Calculations on the reaction Si-H + HCl → Si-Cl + H2 of one molecule with one Si-H bond in silicon-rich a-SiN:H ([H] = 13 at.%, cell composition Si<sub>52</sub>N<sub>56</sub>H<sub>16</sub>) (at one 1.48 Å bond picked as typical, with the attacked Si bonded to 1 H, 2 N and 1 Si, and the leaving H to 1 Si) with rev-vdW-DF2 on r²SCAN+rVV10 geometries (remark: not checked against measurements; the glass is a bond-switching model) yield an energy of the pre-reaction complex relative to the gas-phase molecule and the bare glass of 0.49 eV. Calculations on the reaction Si-O + H2 → Si-H + H-O of one molecule with one Si-O bond in non-crystalline MgSiO<sub>3</sub> (at one 1.73 Å bond picked as typical, with the attacked Si bonded to 4 O, and the leaving O to 2 Si and 1 Mg at angles of 94° and 158° to the bond) with rev-vdW-DF2 on r²SCAN+rVV10 geometries (remark: not checked against measurements; a learned potential made the glass; the search is unsure in glasses with a metal) yield an energy of the pre-reaction complex relative to the gas-phase molecule and the bare glass of 1.16 eV. With rev-vdW-DF2 on r²SCAN+rVV10 geometries, we obtain for the reaction Ge-S + HCl → Ge-Cl + H-S of one molecule with one Ge-S bond in amorphous GeS2 (at one 2.22 Å bond picked as typical, with the attacked Ge bonded to 4 S, and the leaving S to 2 Ge at an angle of 106° to the bond) (remark: not checked against measurements; a learned potential made the glass) an energy of the pre-reaction complex relative to the gas-phase molecule and the bare glass of -0.34 eV. Calculations on the reaction Si-C + CH3OH → Si-OCH3 + H-C of one molecule with one Si-C bond in bridged organosilica glass (SiCOH) with 25% CH<sub>2</sub> and 75% O bridges (simulated as Si<sub>32</sub>C<sub>16</sub>O<sub>48</sub>H<sub>32</sub>) (at one 1.84 Å bond picked for a low product, with the attacked Si bonded to 3 O and 1 C, and the leaving C to 2 H and 2 Si at angles of 106°, 111° and 117° to the bond) with PBE0-D3(BJ) on r²SCAN+rVV10 geometries (remark: not checked against measurements; the glass is a bond-switching model) yield an energy of the pre-reaction complex relative to the gas-phase molecule and the bare glass of -0.66 eV. Calculations on the reaction Si-H + CH3OH → Si-OCH3 + H2 of one molecule with one Si-H bond in hydrogenated a-SiC containing 42 atom % H (Si<sub>40</sub>C<sub>44</sub>H<sub>60</sub> supercell) (at one 1.48 Å bond picked as typical, with the attacked Si bonded to 1 H, 1 C and 2 Si, and the leaving H to 1 Si) with r²SCAN+rVV10 (remark: not checked against measurements; the glass is a bond-switching model) yield an energy of the pre-reaction complex relative to the gas-phase molecule and the bare glass of 0.06 eV. Calculations on the reaction Si-O + CH3OH → Si-OCH3 + H-O of one molecule with one Si-O bond in organosilicate glass (SiCOH) with CH3/Si = 1 (Si<sub>22</sub>C<sub>22</sub>O<sub>33</sub>H<sub>66</sub> model) (at one 1.64 Å bond picked for a low transition state, with the attacked Si bonded to 3 O and 1 C, and the leaving O to 2 Si at an angle of 127° to the bond) with PBE0-D3(BJ) on r²SCAN+rVV10 geometries (remark: not checked against measurements; the glass is a bond-switching model) yield an energy of the pre-reaction complex relative to the gas-phase molecule and the bare glass of -0.54 eV. With rev-vdW-DF2 on r²SCAN+rVV10 geometries, we obtain for the reaction P=O + HCl → P(Cl)-OH of one molecule with one P=O bond in amorphous phosphosilicate with a 1:8 phosphorus-to-silicon atom ratio (represented by Si<sub>32</sub>P<sub>4</sub>O<sub>74</sub>) (at one 1.45 Å bond picked as typical, with the attacked P bonded to O at 1.45, O at 1.55, O at 1.55 and O at 1.59 Å, and the double bond's O to 1 P) (remark: not checked against measurements; the glass is a bond-switching model) an energy of the pre-reaction complex relative to the gas-phase molecule and the bare glass of -0.21 eV. Calculations on the reaction Zn-O + H2 → Zn-H + H-O of one molecule with one Zn-O bond in amorphous ZnSnO3 (at one 2 Å bond picked for a low transition state, with the attacked Zn bonded to 4 O, and the leaving O to 1 Zn and 2 Sn at angles of 102° and 117° to the bond) with r²SCAN+rVV10 (remark: not checked against measurements; a learned potential made the glass; other bonds change too; the search is unsure in glasses with a metal) yield an energy of the pre-reaction complex relative to the gas-phase molecule and the bare glass of 0.55 eV. With rev-vdW-DF2 on r²SCAN+rVV10 geometries, we obtain for the reaction P-O + CH3OH → P-OCH3 + H-O of one molecule with one P-O bond in BPSG dielectric containing three boron and two phosphorus atoms per 14 silicon atoms (represented by Si<sub>28</sub>B<sub>6</sub>P<sub>4</sub>O<sub>75</sub>) (at one 1.57 Å bond picked as typical, with the attacked P bonded to 4 O, and the leaving O to 1 P and 1 Si at an angle of 163° to the bond) (remark: not checked against measurements; the glass is a bond-switching model) an energy of the pre-reaction complex relative to the gas-phase molecule and the bare glass of -0.53 eV. Calculations on the reaction Ge-Se + HBr → Ge-Br + H-Se of one molecule with one Ge-Se bond in non-crystalline GeSe<sub>2</sub> (at one 2.5 Å bond picked for a low transition state, with the attacked Ge bonded to 3 Se, and the leaving Se to 2 Ge at an angle of 93° to the bond) with r²SCAN on r²SCAN+rVV10 geometries (remark: not checked against measurements; a learned potential made the glass) yield an energy of the pre-reaction complex relative to the gas-phase molecule and the bare glass of -0.15 eV. With r²SCAN+rVV10, we obtain for the reaction La-O + NH3 → La-NH2 + H-O of one molecule with one La-O bond in non-crystalline La<sub>2</sub>Hf<sub>2</sub>O<sub>7</sub> (at one 2.41 Å bond picked for a low transition state and for a low product, with the attacked La bonded to 6 O, and the leaving O to 1 Hf and 2 La at angles of 86° and 117° to the bond) (remark: not checked against measurements; a learned potential made the glass; other bonds change too; the search is unsure in glasses with a metal; the energy may include a settling of the glass) an energy of the pre-reaction complex relative to the gas-phase molecule and the bare glass of -0.12 eV. Calculations on the reaction Si-O + HBr → Si-Br + H-O of one molecule with one Si-O bond in non-crystalline Si<sub>4</sub>O<sub>5</sub>N<sub>2</sub> (at one 1.66 Å bond picked as typical, with the attacked Si bonded to 3 O and 1 N, and the leaving O to 2 Si at an angle of 93° to the bond) with r²SCAN on r²SCAN+rVV10 geometries (remark: not checked against measurements; a learned potential made the glass) yield an energy of the pre-reaction complex relative to the gas-phase molecule and the bare glass of 1.76 eV.